| compound | symmetry | system | functional | remark | substitution energy E$_{sub}$ [eV] |
|---|---|---|---|---|---|
| Mn2Fe2PtNi11 | P2/m | Ru substituting for Fe, 1 in 4 | r²SCAN | - | 0.98 |
| CdZnO2 | I-42d | Ga substituting for Zn, 1 in 8 | MACE-MPA-0 (machine-learned potential) | - | -1.24 |
| La4Si2Sb | I-42d | Ge substituting for Si, 1 in 8 | HSE | - | -0.44 |
| Ga$_{4}$Al$_{2}$N$_{3}$P$_{3}$ | P2 | zinc-on-aluminum substitution (site 1 of 2), 1/8 substitution | r²SCAN | doubtful | 1.76 |
| Pb3Sn2HgTe6 | P-1 | Sb substituting for Te (next to 3 Pb and 3 Sn), 1 in 18 | DFT-LDA | doubtful: it includes the strain energy of another functional's geometry | 0.89 |
| As$_{5}$Te$_{7}$I | P1 | selenium-on-arsenic substitution (site 1 of 5), 1/10 substitution | DFT-LDA | doubtful: it includes the strain energy of another functional's geometry | 0.52 |
| Ti$_{2}$Nb$_{3}$Ge$_{3}$ | P6$_{3}$/mcm | molybdenum-on-titanium substitution, 1/8 substitution | SevenNet-0 (machine-learned potential) | - | 0.81 |
| NbVO$_{5}$ | Pnma | iridium-on-niobium substitution, 1/4 substitution | GGA-PBEsol | - | 7.65 |
| L12 TiCo$_{3}$ | - | arsenic-on-cobalt substitution, 1/24 substitution | r²SCAN | doubtful: the cells may differ in a second way, such as a distortion that only some of them made, so their differences needn't come from the stated change | -0.39 |
| MgIrAgIn | F-43m | copper-on-silver substitution, 1/8 substitution | PET-MAD-S 1.6 (machine-learned potential) | - | 0.06 |
| CdHg$_{3}$ZnSe$_{5}$ | Imm2 | bismuth-on-selenium substitution (site 4 of 5), 1/15 substitution | AM05 | doubtful: it includes the strain energy of another functional's geometry | 1.98 |
| Pd4Ag3Cu | C2/m | Ni substituting for Pd, 1 in 16 | HSE | doubtful: it includes the strain energy of another functional's geometry | 0.95 |